DFT results

Mn₄FeGe₃ in No. 162 by r²SCAN => volume per atom 13.9 A^3/atom
Ti₅W₂O₁₆ in No. 12 by r²SCAN+rVV10 => volume per atom 12.1 A^3/atom
CuSc2Ti8N8 in C2 by r²SCAN => volume per atom 10.9 A^3/atom
Ir8Si in Cmmm by r²SCAN => volume per atom 14.4 A^3/atom